KBeP [No. 194] was studied in r2SCAN, where its magnetic moment per atom equals 0.00 μB per atom.